{"formula": "clean (001)-oriented monoclinic HfO₂ surface", "case": "surface Hf atom (bonded to 6 O, and to N of the adsorbate; 1.1 Å below the adsorbate-free surface's top heavy atom) beside reacted SiMe3(NHSiMe3) (split into C3H10NSi (on Hf) and C3H9Si (on O)), coverage 0.95 per nm²", "xc": "PBEsol ΔSCF on r²SCAN+rVV10 geometries", "remark": "its lab check passed, but had no case like this; the surface is metastable, as it has a lower form; its calibration, in a metal, may not carry over; other products may be lower; less sure for a transition metal in a compound", "Hf 4f7/2 core ionization energy (relative to the vacuum level of the surface with no adsorbate, calibrated using one experimental peak) [eV]": 21.57}
{"formula": "bare β-Si3N4(0001)", "case": "Hf atom (bonded to 4 N, and to 3 N of the surface) of intact adsorbed Hf(NEtMe)4, coverage 0.67 per nm²", "xc": "PBEsol ΔSCF on r²SCAN+rVV10 geometries", "remark": "its lab check passed, but had no case like this; the surface is metastable, as it has a lower form; partly dissociated, with a bond stretched by over 18%; its calibration, in a metal, may not carry over; less sure, as electrons probably drifted into a level that the hole pulls down; less sure for a transition metal in a compound", "Hf 4f7/2 core ionization energy (relative to the vacuum level of the surface with no adsorbate, calibrated using one experimental peak) [eV]": 21.75}